[PBEsol on HSE06 geometries] InGaZnO4 (P2/m), Au-on-Ga substitution, Ga and Zn ordered in rows, charge +1, spin 1/2, about Cs symmetry, nucleus: O with 1 Ga at 1.85 Å, 1 Au at 1.99 Å and 1 Zn at 2.04 Å, 3.42 Å from the atom with the most spin, mean of 2 alike: isotropic ¹⁷O hyperfine coupling a = -2.36 MHz, axial ¹⁷O hyperfine coupling b (A∥ = a + 2b) = -9.68 MHz, net spin on the atom (in its Voronoi cell) = 0.057 electrons
[PBEsol on HSE06 geometries] Si2N2O (Cmc21), vacancy of O next to interstitial H, charge -2, spin 1/2, about C1 symmetry, nucleus: O with 2 Si at 1.62 to 1.64 Å, 3.73 Å from the atom with the most spin: isotropic ¹⁷O hyperfine coupling a = -8.53 MHz, axial ¹⁷O hyperfine coupling b (A∥ = a + 2b) = -2.22 MHz, quadrupole coupling eQVzz/h of ¹⁷O = -4.69 MHz, net spin on the atom (in its Voronoi cell) = 0.027 electrons
[DD-PBE0 on HSE06 geometries] alpha-Al2O3 (R-3c), vacancy of Al next to interstitial H, charge 0, spin 1, about C1 symmetry, nucleus: O with 4 Al at 1.86 to 2.05 Å, 4.7 Å from the atom with the most spin (remark: the ground state is unsure): isotropic ¹⁷O hyperfine coupling a = -16.8 MHz, axial ¹⁷O hyperfine coupling b (A∥ = a + 2b) = -11.2 MHz, quadrupole coupling eQVzz/h of ¹⁷O = 3.29 MHz, net spin on the atom (in its Voronoi cell) = 0.127 electrons
[r2SCAN on HSE06 geometries] monoclinic HfO2, Co at an interstitial site, charge 0, spin 1/2, about C1 symmetry, nucleus: O with 1 Co at 2.01 Å and 3 Hf at 2.12 to 2.16 Å, 2.01 Å from the atom with the most spin (remark: in a test radical the isotropic part was over 25% off the all-electron value): isotropic ¹⁷O hyperfine coupling a = -11.8 MHz, axial ¹⁷O hyperfine coupling b (A∥ = a + 2b) = -3.63 MHz
[DD-PBE0 on HSE06 geometries] α-quartz SiO2 (P3_221), complex of H at an interstitial site and a Sn-on-Si substitution, charge 0, spin 1/2, about C1 symmetry, nucleus: O with 2 Si at 1.62 Å, 3.4 Å from the atom with the most spin: isotropic ¹⁷O hyperfine coupling a = -7.62 MHz, axial ¹⁷O hyperfine coupling b (A∥ = a + 2b) = -1.33 MHz, quadrupole coupling eQVzz/h of ¹⁷O = -5.42 MHz, net spin on the atom (in its Voronoi cell) = 0.019 electrons
[PBEsol on HSE06 geometries] β-Ga2O3 (C2/m), vacancy of Ga, charge -1, spin 1, on the Ga site with 4 O at a mean 1.84 Å, about C2h symmetry, nucleus: O with 2 Ga at 1.97 to 1.98 Å, with the most spin, mean of 2 alike: isotropic ¹⁷O hyperfine coupling a = -13.3 MHz, axial ¹⁷O hyperfine coupling b (A∥ = a + 2b) = -54.6 MHz, quadrupole coupling eQVzz/h of ¹⁷O = -10.8 MHz, net spin on the atom (in its Voronoi cell) = 0.757 electrons
[DD-PBE0 on HSE06 geometries] m-ZrO2, Ti-on-Zr substitution, charge +2, spin 1, about C1 symmetry, nucleus: O with 3 Zr at 2.02 to 2.24 Å, 2.73 Å from the atom with the most spin (remark: a lower, rearranged state exists): isotropic ¹⁷O hyperfine coupling a = -5.92 MHz, axial ¹⁷O hyperfine coupling b (A∥ = a + 2b) = 3.18 MHz, quadrupole coupling eQVzz/h of ¹⁷O = -0.84 MHz, net spin on the atom (in its Voronoi cell) = 0.069 electrons
[DD-PBE0 on HSE06 geometries] 4H-SiC, complex of O at an interstitial site and the Si vacancy, 4H polytype, charge -1, spin 1/2, on the hexagonal site of Si, about Cs symmetry, nucleus: O with 2 C at 1.51 Å, part of the defect, 2.38 Å from the atom with the most spin: isotropic ¹⁷O hyperfine coupling a = -88.8 MHz, axial ¹⁷O hyperfine coupling b (A∥ = a + 2b) = -6.10 MHz, quadrupole coupling eQVzz/h of ¹⁷O = -12.8 MHz, net spin on the atom (in its Voronoi cell) = 0.050 electrons
[PBEsol on HSE06 geometries] wurtzite ZnO (P63mc), As on O's site, charge 0, spin 1/2, about Cs symmetry, nucleus: O with 4 Zn at 1.97 to 1.99 Å, 3.33 Å from the atom with the most spin, mean of 2 alike: isotropic ¹⁷O hyperfine coupling a = -12.0 MHz, axial ¹⁷O hyperfine coupling b (A∥ = a + 2b) = -6.12 MHz, quadrupole coupling eQVzz/h of ¹⁷O = -0.69 MHz, net spin on the atom (in its Voronoi cell) = 0.038 electrons
[r2SCAN on HSE06 geometries] hafnon (HfSiO4), O vacancy, charge +1, spin 1/2, about Cs symmetry, nucleus: O with 1 Si at 1.61 Å and 2 Hf at 2.22 to 2.23 Å, 1.61 Å from the atom with the most spin (remark: this charge is never the stable one; in a test radical the isotropic part was over 25% off the all-electron value): isotropic ¹⁷O hyperfine coupling a = -56.4 MHz, axial ¹⁷O hyperfine coupling b (A∥ = a + 2b) = -13.8 MHz
[r2SCAN on HSE06 geometries] cubic In2O3, Ca-on-In substitution, charge +1, spin 1, on the In site with 6 O at a mean 2.18 Å, about Ci symmetry, nucleus: O with 4 In at 2.12 to 2.25 Å, 2.73 Å from the atom with the most spin, mean of 2 alike (remark: a lower, rearranged state exists; in a test radical the isotropic part was over 25% off the all-electron value): isotropic ¹⁷O hyperfine coupling a = -5.36 MHz, axial ¹⁷O hyperfine coupling b (A∥ = a + 2b) = -8.43 MHz
[r2SCAN on HSE06 geometries] ordered Hf0.5Zr0.5O2 (Pc), complex of the O self-interstitial and the O self-interstitial, polar orthorhombic phase, Hf and Zr in alternate (001) planes, charge +1, spin 1/2, about C1 symmetry, nucleus: O with 2 Hf at 2.04 to 2.15 Å and 1 Zr at 2.19 Å, 2.44 Å from the atom with the most spin (remark: this charge is never the stable one; in a test radical the isotropic part was over 25% off the all-electron value): isotropic ¹⁷O hyperfine coupling a = -10.6 MHz, axial ¹⁷O hyperfine coupling b (A∥ = a + 2b) = -12.4 MHz
[r2SCAN on HSE06 geometries] hexagonal La2O3 (P-3m1), complex of the O vacancy and the La vacancy, charge -2, spin 1/2, on the O site with 4 La at a mean 2.39 Å, about Cs symmetry, nucleus: O with 6 La at 2.61 to 2.81 Å, 6.52 Å from the atom with the most spin, mean of 2 alike (remark: in a test radical the isotropic part was over 25% off the all-electron value): isotropic ¹⁷O hyperfine coupling a = -8.22 MHz, axial ¹⁷O hyperfine coupling b (A∥ = a + 2b) = -1.13 MHz